{"formula": "a proton bound to O at the 180° domain wall on (11-20) in R3c LiNbO3", "case": "the Y wall, charge +1, defect at (0.625, 0.875, 0.25) of the non-polar parent's rhombohedral cell, one defect per 82 Å² of wall", "xc": "HSE06 on r²SCAN+rVV10 geometries", "remark": "not checked against measurements; uncorrected for its images' field, which can attract the wall", "activation energy for the domain wall to step through the defect (easier direction) [eV]": 0.221, "activation energy of the single wall step that crosses the defect, taken in the harder direction [eV]": 0.254, "ΔE_barrier for the DW to pass the defect, overall, easier direction [eV]": 0.447, "overall barrier to wall passage through the defect, higher-barrier direction [eV]": 0.467}
{"formula": "vacancy of Pb paired with a vacancy of O at the 180° domain wall on (100) in tetragonal PbTiO3", "case": "SrTiO3 epitaxial constraint on a and b, wall area per complex 65 Å², charge state 0, constituents at (0, 0, 0) and (-0.5, -0.5, 0) in the nonpolar reference structure, wall forced to stay flat as it advances", "xc": "r²SCAN+rVV10", "remark": "not checked against measurements; the defect partly reverses its neighbours", "activation energy for the domain wall to step through the defect (easier direction) [eV]": 0.090, "activation energy of the single wall step that crosses the defect, taken in the harder direction [eV]": 0.202, "ΔE_barrier for the DW to pass the defect, overall, easier direction [eV]": 0.746, "overall barrier to wall passage through the defect, higher-barrier direction [eV]": 0.746}
{"formula": "V_O at the 180° (010) domain wall in orthorhombic Pca2_1 HfO2", "case": "with the tetragonal pattern reversed and the polar layers in register, which is locally Pbca, at +1% biaxial strain across the polar axis, charge 0, defect at (0.25, 0.75, 0.25) of the non-polar parent's cell, 3-fold O site, one defect per 53 Å² of wall, wall moving with oxygen crossing the cation plane", "xc": "r²SCAN+rVV10", "remark": "not checked against measurements", "activation energy for the domain wall to step through the defect (easier direction) [eV]": 0.772, "activation energy of the single wall step that crosses the defect, taken in the harder direction [eV]": 0.822, "ΔE_barrier for the DW to pass the defect, overall, easier direction [eV]": 0.899, "overall barrier to wall passage through the defect, higher-barrier direction [eV]": 0.910, "activation energy for motion of an equal area of pristine domain wall [eV]": 0.860}
{"formula": "As_N at the 180° domain wall parallel to (10-10) in hexagonal wurtzite GaN", "case": "zigzag inversion domain boundary (IDB*), charge state q = 0, one defect per 99 Å² of wall, planar wall motion", "xc": "r²SCAN on r²SCAN+rVV10 geometries", "remark": "not checked against measurements", "activation energy for the domain wall to step through the defect (easier direction) [eV]": 3.498, "activation energy of the single wall step that crosses the defect, taken in the harder direction [eV]": 3.569, "ΔE_barrier for the DW to pass the defect, overall, easier direction [eV]": 3.683, "overall barrier to wall passage through the defect, higher-barrier direction [eV]": 3.708, "activation energy for motion of an equal area of pristine domain wall [eV]": 3.418}
{"formula": "C in place of N at the 180° domain wall on (10-10) in wurtzite AlN", "case": "the zigzag inversion boundary IDB*, at +2% biaxial strain across the polar axis, charge -1, one defect per 93 Å² of wall, wall moving held flat", "xc": "r²SCAN+rVV10", "remark": "not checked against measurements; uncorrected for its images' field, which can attract the wall", "activation energy for the domain wall to step through the defect (easier direction) [eV]": 2.387, "activation energy of the single wall step that crosses the defect, taken in the harder direction [eV]": 2.425, "ΔE_barrier for the DW to pass the defect, overall, easier direction [eV]": 2.576, "overall barrier to wall passage through the defect, higher-barrier direction [eV]": 2.600}
{"formula": "Zn_Al at the 180° domain wall parallel to (21-30) in hexagonal wurtzite AlN", "case": "IDB* inversion domain boundary, kinks every 2½ unit cells, wall step by motion of these kinks, defect charge -1, 1 defect per 82 Å² of wall", "xc": "HSE06 on r²SCAN+rVV10 geometries", "remark": "not checked against measurements; uncorrected for its images' field, which can attract the wall", "activation energy for the domain wall to step through the defect (easier direction) [eV]": 0.927, "activation energy of the single wall step that crosses the defect, taken in the harder direction [eV]": 0.934, "ΔE_barrier for the DW to pass the defect, overall, easier direction [eV]": 1.157, "overall barrier to wall passage through the defect, higher-barrier direction [eV]": 1.190}
{"formula": "O_N at the 180° domain wall parallel to (10-10) in hexagonal wurtzite GaN", "case": "zigzag inversion domain boundary (IDB*), charge state q = +1, one defect per 99 Å² of wall, planar wall motion", "xc": "r²SCAN on r²SCAN+rVV10 geometries", "remark": "not checked against measurements; the path didn't fully converge; uncorrected for its images' field, which can attract the wall", "activation energy for the domain wall to step through the defect (easier direction) [eV]": 3.111, "activation energy of the single wall step that crosses the defect, taken in the harder direction [eV]": 3.386, "ΔE_barrier for the DW to pass the defect, overall, easier direction [eV]": 3.617, "overall barrier to wall passage through the defect, higher-barrier direction [eV]": 3.627}
{"formula": "Yb in place of Hf at the 180° domain wall on (010) in polar orthorhombic (Pca21) Hf0.5Zr0.5O2", "case": "with the tetragonal pattern reversed and the polar layers in register, which is locally Pbca, cations ordered in planes that alternate along c, charge -1, defect at (0, 0, 0) of the non-polar parent's cell, one defect per 53 Å² of wall, wall moving with oxygen crossing the cation plane", "xc": "r²SCAN on r²SCAN+rVV10 geometries", "remark": "not checked against measurements; uncorrected for its images' field, which can attract the wall", "activation energy for the domain wall to step through the defect (easier direction) [eV]": 0.880, "activation energy of the single wall step that crosses the defect, taken in the harder direction [eV]": 0.904, "ΔE_barrier for the DW to pass the defect, overall, easier direction [eV]": 0.880, "overall barrier to wall passage through the defect, higher-barrier direction [eV]": 0.904}
{"formula": "Sc in place of Al at the 180° domain wall on (21-30) in wurtzite AlN", "case": "an IDB* with a kink every 2½ cells, whose step moves those kinks, charge 0, one defect per 82 Å² of wall", "xc": "PBEsol on r²SCAN+rVV10 geometries", "remark": "not checked against measurements", "activation energy for the domain wall to step through the defect (easier direction) [eV]": 0.772, "activation energy of the single wall step that crosses the defect, taken in the harder direction [eV]": 0.782, "ΔE_barrier for the DW to pass the defect, overall, easier direction [eV]": 1.024, "overall barrier to wall passage through the defect, higher-barrier direction [eV]": 1.083, "activation energy for motion of an equal area of pristine domain wall [eV]": 0.940}
{"formula": "Ga in place of Al at the 180° domain wall on (10-10) in wurtzite AlN", "case": "the zigzag inversion boundary IDB*, charge 0, one defect per 93 Å² of wall, wall moving held flat", "xc": "HSE06 on r²SCAN+rVV10 geometries", "remark": "not checked against measurements", "activation energy for the domain wall to step through the defect (easier direction) [eV]": 3.138, "activation energy of the single wall step that crosses the defect, taken in the harder direction [eV]": 3.155, "ΔE_barrier for the DW to pass the defect, overall, easier direction [eV]": 3.201, "overall barrier to wall passage through the defect, higher-barrier direction [eV]": 3.202, "activation energy for motion of an equal area of pristine domain wall [eV]": 3.071}
{"formula": "Yb_Al at the 180° domain wall parallel to (10-10) in hexagonal wurtzite AlN", "case": "zigzag inversion domain boundary (IDB*), charge state q = 0, one defect per 185 Å² of wall, planar wall motion", "xc": "HSE06 on r²SCAN+rVV10 geometries", "remark": "not checked against measurements", "activation energy for the domain wall to step through the defect (easier direction) [eV]": 5.892, "activation energy of the single wall step that crosses the defect, taken in the harder direction [eV]": 6.043, "ΔE_barrier for the DW to pass the defect, overall, easier direction [eV]": 6.019, "overall barrier to wall passage through the defect, higher-barrier direction [eV]": 6.043, "activation energy for motion of an equal area of pristine domain wall [eV]": 5.947}
{"formula": "Te-for-Hf substitution at the (010)-plane 180° ferroelectric domain wall in o-phase (Pca2_1) Hf0.5Zr0.5O2", "case": "tetragonal distortion in antiphase across a Pbca-like boundary, polar layers not offset, cation planes alternating along the c axis, net charge 0, defect at nonpolar parent coordinates (0, 0, 0), 53 Å² of boundary per defect, boundary motion with O traversing the cation plane", "xc": "r²SCAN+rVV10", "remark": "not checked against measurements", "activation energy for the domain wall to step through the defect (easier direction) [eV]": 0.754, "activation energy of the single wall step that crosses the defect, taken in the harder direction [eV]": 0.923, "ΔE_barrier for the DW to pass the defect, overall, easier direction [eV]": 0.914, "overall barrier to wall passage through the defect, higher-barrier direction [eV]": 0.943, "activation energy for motion of an equal area of pristine domain wall [eV]": 0.743}
{"formula": "Y substituting for Hf paired with an O vacancy at the 180° domain wall on (010) in polar orthorhombic (Pca2₁) HfO2", "case": "with the tetragonal pattern reversed and the polar layers in register, which is locally Pbca, charge +1, defect at (0, 0, 0) and (0.25, -0.25, -0.25) of the non-polar parent's cell, 3-fold O site, one defect per 53 Å² of wall, wall moving with oxygen staying in its cation tetrahedron", "xc": "r²SCAN on r²SCAN+rVV10 geometries", "remark": "not checked against measurements; uncorrected for its images' field, which can attract the wall", "activation energy for the domain wall to step through the defect (easier direction) [eV]": 0.485, "activation energy of the single wall step that crosses the defect, taken in the harder direction [eV]": 0.756, "ΔE_barrier for the DW to pass the defect, overall, easier direction [eV]": 2.148, "overall barrier to wall passage through the defect, higher-barrier direction [eV]": 2.303}
{"formula": "a vacancy of Ba at the 180° domain wall on (100) in tetragonal BaTiO3", "case": "with a and b clamped to SrTiO3, charge -2, defect at (0, 0, 0) of the non-polar parent's cell, one defect per 65 Å² of wall, wall moving held flat", "xc": "r²SCAN on r²SCAN+rVV10 geometries", "remark": "not checked against measurements; uncorrected for its images' field, which can attract the wall", "activation energy for the domain wall to step through the defect (easier direction) [eV]": 0.384, "activation energy of the single wall step that crosses the defect, taken in the harder direction [eV]": 0.399, "ΔE_barrier for the DW to pass the defect, overall, easier direction [eV]": 0.399, "overall barrier to wall passage through the defect, higher-barrier direction [eV]": 0.399}
{"formula": "Ca in place of Ga at the 180° domain wall on (21-30) in wurtzite GaN", "case": "an IDB* with a kink every 2½ cells, whose step moves those kinks, charge -1, one defect per 87 Å² of wall", "xc": "LDA on r²SCAN+rVV10 geometries", "remark": "not checked against measurements; uncorrected for its images' field, which can attract the wall", "activation energy for the domain wall to step through the defect (easier direction) [eV]": 0.874, "activation energy of the single wall step that crosses the defect, taken in the harder direction [eV]": 0.887, "ΔE_barrier for the DW to pass the defect, overall, easier direction [eV]": 1.377, "overall barrier to wall passage through the defect, higher-barrier direction [eV]": 1.485}
{"formula": "substitutional Na on the Li site at the 180° (11-20) domain wall of LiNbO3 (R3c)", "case": "on the Y wall with the defect in charge state 0 at (0.25, 0.25, 0.25) of the paraelectric parent's rhombohedral cell, one defect every 82 Å² of wall", "xc": "LDA on r²SCAN+rVV10 geometries", "remark": "not checked against measurements", "activation energy for the domain wall to step through the defect (easier direction) [eV]": 0.135, "activation energy of the single wall step that crosses the defect, taken in the harder direction [eV]": 0.192, "ΔE_barrier for the DW to pass the defect, overall, easier direction [eV]": 0.192, "overall barrier to wall passage through the defect, higher-barrier direction [eV]": 0.209, "activation energy for motion of an equal area of pristine domain wall [eV]": 0.141}
{"formula": "Gd-for-Hf substitution at the (010)-plane 180° ferroelectric domain wall in o-phase (Pca2_1) HfO2", "case": "defect of charge -1 at (0, 0, 0) in paraelectric parent coordinates, one per 53 Å² of Pbca-like wall, tetragonal pattern inverted, polar layers unshifted, oxygen traversing the cation plane as the wall advances", "xc": "LDA on r²SCAN+rVV10 geometries", "remark": "not checked against measurements; uncorrected for its images' field, which can attract the wall", "activation energy for the domain wall to step through the defect (easier direction) [eV]": 0.864, "activation energy of the single wall step that crosses the defect, taken in the harder direction [eV]": 0.923, "ΔE_barrier for the DW to pass the defect, overall, easier direction [eV]": 0.931, "overall barrier to wall passage through the defect, higher-barrier direction [eV]": 0.977}
{"formula": "Hf-for-Zr substitution at the (010)-plane 180° ferroelectric domain wall in o-phase (Pca2_1) Hf0.5Zr0.5O2", "case": "tetragonal distortion in antiphase across a Pbca-like boundary, polar layers not offset, cation planes alternating along the c axis, net charge 0, defect at nonpolar parent coordinates (0.5, 0, 0.5), 53 Å² of boundary per defect, boundary motion with O traversing the cation plane", "xc": "r²SCAN on r²SCAN+rVV10 geometries", "remark": "not checked against measurements", "activation energy for the domain wall to step through the defect (easier direction) [eV]": 0.819, "activation energy of the single wall step that crosses the defect, taken in the harder direction [eV]": 0.825, "ΔE_barrier for the DW to pass the defect, overall, easier direction [eV]": 0.821, "overall barrier to wall passage through the defect, higher-barrier direction [eV]": 0.825, "activation energy for motion of an equal area of pristine domain wall [eV]": 0.774}
{"formula": "Lu_Ga at the 180° domain wall parallel to (21-30) in hexagonal wurtzite GaN", "case": "IDB* inversion domain boundary, kinks every 2½ unit cells, wall step by motion of these kinks, defect charge 0, 1 defect per 87 Å² of wall", "xc": "r²SCAN+rVV10", "remark": "not checked against measurements", "activation energy for the domain wall to step through the defect (easier direction) [eV]": 0.884, "activation energy of the single wall step that crosses the defect, taken in the harder direction [eV]": 0.896, "ΔE_barrier for the DW to pass the defect, overall, easier direction [eV]": 1.241, "overall barrier to wall passage through the defect, higher-barrier direction [eV]": 1.308, "activation energy for motion of an equal area of pristine domain wall [eV]": 1.138}
{"formula": "P in place of N at the 180° domain wall on (10-10) in wurtzite GaN", "case": "the zigzag inversion boundary IDB*, charge 0, one defect per 99 Å² of wall, wall moving held flat", "xc": "PBEsol on r²SCAN+rVV10 geometries", "remark": "not checked against measurements", "activation energy for the domain wall to step through the defect (easier direction) [eV]": 3.386, "activation energy of the single wall step that crosses the defect, taken in the harder direction [eV]": 3.445, "ΔE_barrier for the DW to pass the defect, overall, easier direction [eV]": 3.555, "overall barrier to wall passage through the defect, higher-barrier direction [eV]": 3.570, "activation energy for motion of an equal area of pristine domain wall [eV]": 3.305}
{"formula": "N-for-O substitution at the (010)-plane 180° ferroelectric domain wall in o-phase (Pca2_1) Hf0.5Zr0.5O2", "case": "with the tetragonal pattern reversed and the polar layers in register, which is locally Pbca, cations ordered in planes that alternate along c, at +1% biaxial strain across the polar axis, charge -1, defect at (0.25, 0.75, 0.25) of the non-polar parent's cell, 3-fold O site, one defect per 53 Å² of wall, wall moving with oxygen crossing the cation plane", "xc": "LDA on r²SCAN+rVV10 geometries", "remark": "not checked against measurements; uncorrected for its images' field, which can attract the wall", "activation energy for the domain wall to step through the defect (easier direction) [eV]": 0.770, "activation energy of the single wall step that crosses the defect, taken in the harder direction [eV]": 0.820, "ΔE_barrier for the DW to pass the defect, overall, easier direction [eV]": 0.834, "overall barrier to wall passage through the defect, higher-barrier direction [eV]": 0.863}
{"formula": "H-for-O substitution at the (010)-plane 180° ferroelectric domain wall in o-phase (Pca2_1) Hf0.5Zr0.5O2", "case": "cations ordered in alternating (001) layers, Pbca-type wall reversing the tetragonal pattern but keeping polar-layer registry, q = +1 defect on a 3-coordinate O site, (0.25, 0.75, 0.25) in the paraelectric parent cell, one per 53 Å² of wall, switching path with O going through the cation plane", "xc": "PBEsol on r²SCAN+rVV10 geometries", "remark": "not checked against measurements; uncorrected for its images' field, which can attract the wall", "activation energy for the domain wall to step through the defect (easier direction) [eV]": 0.695, "activation energy of the single wall step that crosses the defect, taken in the harder direction [eV]": 0.784, "ΔE_barrier for the DW to pass the defect, overall, easier direction [eV]": 0.862, "overall barrier to wall passage through the defect, higher-barrier direction [eV]": 0.866}
{"formula": "Al in place of Hf at the 180° domain wall on (110) in polar orthorhombic (Pca21) Hf0.5Zr0.5O2", "case": "with the tetragonal pattern reversed and the polar layers in register, cations ordered in planes that alternate along c, charge -1, defect at (0.5, 0.5, 0) of the non-polar parent's cell, one defect per 74 Å² of wall, wall moving with oxygen crossing the cation plane", "xc": "HSE06 on r²SCAN+rVV10 geometries", "remark": "not checked against measurements; depends on the cell's width; uncorrected for its images' field, which can attract the wall", "activation energy for the domain wall to step through the defect (easier direction) [eV]": 0.298, "activation energy of the single wall step that crosses the defect, taken in the harder direction [eV]": 0.583, "ΔE_barrier for the DW to pass the defect, overall, easier direction [eV]": 0.558, "overall barrier to wall passage through the defect, higher-barrier direction [eV]": 0.684}
{"formula": "proton bound to O at the 180° domain wall on (100) in tetragonal BaTiO3", "case": "epitaxially strained to SrTiO3 (a and b fixed), charge state q = +1, defect at fractional coordinates (0, 0.5, 0.5) of the non-polar parent cell, one defect per 65 Å² of wall, planar wall motion", "xc": "PBEsol on r²SCAN+rVV10 geometries", "remark": "not checked against measurements; uncorrected for its images' field, which can attract the wall", "activation energy for the domain wall to step through the defect (easier direction) [eV]": 0.306, "activation energy of the single wall step that crosses the defect, taken in the harder direction [eV]": 0.321, "ΔE_barrier for the DW to pass the defect, overall, easier direction [eV]": 0.322, "overall barrier to wall passage through the defect, higher-barrier direction [eV]": 0.326}
{"formula": "Ge-for-Zr substitution at the (010)-plane 180° ferroelectric domain wall in o-phase (Pca2_1) ZrO2", "case": "defect at (0, 0, 0) of the nonpolar prototype cell, charge state 0, one per 54 Å² of a wall that preserves the tetragonal pattern and polar-layer registry and moves with each O staying in its cation tetrahedron", "xc": "HSE06 on r²SCAN+rVV10 geometries", "remark": "not checked against measurements; the wall slides freely from some places; no true barrier, as the top lies below an end in this method", "activation energy for the domain wall to step through the defect (easier direction) [eV]": -0.006, "activation energy of the single wall step that crosses the defect, taken in the harder direction [eV]": 0.258}
{"formula": "Zr replacing Ti at the 180° (100) DW in tetragonal-phase PbTiO3", "case": "epitaxially strained to SrTiO3 (a and b fixed), charge state q = 0, defect at fractional coordinates (0.5, 0.5, 0.5) of the non-polar parent cell, one defect per 145 Å² of wall, planar wall motion", "xc": "PBEsol on r²SCAN+rVV10 geometries", "remark": "not checked against measurements", "activation energy for the domain wall to step through the defect (easier direction) [eV]": 0.616, "activation energy of the single wall step that crosses the defect, taken in the harder direction [eV]": 0.617, "ΔE_barrier for the DW to pass the defect, overall, easier direction [eV]": 0.828, "overall barrier to wall passage through the defect, higher-barrier direction [eV]": 0.829, "activation energy for motion of an equal area of pristine domain wall [eV]": 0.756}
{"formula": "La substituting for Hf paired with an O vacancy at the 180° domain wall on (010) in polar orthorhombic (Pca2₁) Hf0.5Zr0.5O2", "case": "with tetragonal displacements inverted across the wall and no slip of the polar layers, giving local Pbca order, alternating cation planes normal to c, defect associate of charge +1 occupying (0, 0, 0) and (-0.25, -0.25, -0.25) in reduced coordinates of the nonpolar parent, 3-fold oxygen site, 53 Å² of wall per associate, wall motion taking oxygen across the cation plane", "xc": "r²SCAN+rVV10", "remark": "not checked against measurements; uncorrected for its images' field, which can attract the wall", "activation energy for the domain wall to step through the defect (easier direction) [eV]": 0.638, "activation energy of the single wall step that crosses the defect, taken in the harder direction [eV]": 1.849, "ΔE_barrier for the DW to pass the defect, overall, easier direction [eV]": 0.854, "overall barrier to wall passage through the defect, higher-barrier direction [eV]": 2.069}
{"formula": "Zr-for-Hf substitution at the (010)-plane 180° ferroelectric domain wall in o-phase (Pca2_1) HfO2", "case": "with the tetragonal pattern kept and the polar layers in register, at -1% biaxial strain across the polar axis, charge 0, defect at (0, 0, 0) of the non-polar parent's cell, one defect per 53 Å² of wall, wall moving with oxygen staying in its cation tetrahedron", "xc": "LDA on r²SCAN+rVV10 geometries", "remark": "not checked against measurements", "activation energy for the domain wall to step through the defect (easier direction) [eV]": 0.092, "activation energy of the single wall step that crosses the defect, taken in the harder direction [eV]": 0.132, "ΔE_barrier for the DW to pass the defect, overall, easier direction [eV]": 0.163, "overall barrier to wall passage through the defect, higher-barrier direction [eV]": 0.167, "activation energy for motion of an equal area of pristine domain wall [eV]": 0.128}
{"formula": "wurtzite AlN with a nitrogen vacancy at a 180° domain wall on the (10-10) plane", "case": "zigzag inversion domain boundary (IDB*), charge state q = +1, one defect per 93 Å² of wall, planar wall motion", "xc": "PBEsol on r²SCAN+rVV10 geometries", "remark": "not checked against measurements; uncorrected for its images' field, which can attract the wall", "activation energy for the domain wall to step through the defect (easier direction) [eV]": 2.460, "activation energy of the single wall step that crosses the defect, taken in the harder direction [eV]": 2.683, "ΔE_barrier for the DW to pass the defect, overall, easier direction [eV]": 3.076, "overall barrier to wall passage through the defect, higher-barrier direction [eV]": 3.092}
{"formula": "O_N at the 180° domain wall parallel to (11-20) in hexagonal wurtzite AlN", "case": "armchair inversion domain wall, charge state q = +1, areal defect density 1/(107 Å²), flat-wall motion", "xc": "HSE06 on r²SCAN+rVV10 geometries", "remark": "not checked against measurements; uncorrected for its images' field, which can attract the wall", "activation energy for the domain wall to step through the defect (easier direction) [eV]": 1.946, "activation energy of the single wall step that crosses the defect, taken in the harder direction [eV]": 1.946, "ΔE_barrier for the DW to pass the defect, overall, easier direction [eV]": 2.131, "overall barrier to wall passage through the defect, higher-barrier direction [eV]": 2.131}
{"formula": "Si substituting for Hf paired with an O vacancy at the 180° domain wall on (010) in polar orthorhombic (Pca2₁) Hf0.5Zr0.5O2", "case": "with tetragonal displacements inverted across the wall and no slip of the polar layers, giving local Pbca order, alternating cation planes normal to c, defect associate of charge 0 occupying (0, 0, 0) and (0.25, -0.25, -0.25) in reduced coordinates of the nonpolar parent, 3-fold oxygen site, 53 Å² of wall per associate, wall motion taking oxygen across the cation plane", "xc": "PBEsol on r²SCAN+rVV10 geometries", "remark": "not checked against measurements; the defect partly reverses its neighbours; a lower path may be missing; an upper bound", "activation energy for the domain wall to step through the defect (easier direction) [eV]": 0.338, "activation energy of the single wall step that crosses the defect, taken in the harder direction [eV]": 0.856, "ΔE_barrier for the DW to pass the defect, overall, easier direction [eV]": 1.492, "overall barrier to wall passage through the defect, higher-barrier direction [eV]": 1.542}
{"formula": "wurtzite AlN with Mg on an Al site paired with a vacant N site at the 180° domain wall on (10-10)", "case": "IDB* (zigzag) domain wall, total defect charge q = +2, defect at x, y, z = (0.333, 0.667, 0) and (0.333, 0.667, -0.5) in the non-polar parent phase cell, one per 93 Å² of wall area, no bowing or kinks during wall motion", "xc": "LDA on r²SCAN+rVV10 geometries", "remark": "not checked against measurements; uncorrected for its images' field, which can attract the wall", "activation energy for the domain wall to step through the defect (easier direction) [eV]": 1.963, "activation energy of the single wall step that crosses the defect, taken in the harder direction [eV]": 3.105, "ΔE_barrier for the DW to pass the defect, overall, easier direction [eV]": 3.653, "overall barrier to wall passage through the defect, higher-barrier direction [eV]": 3.691}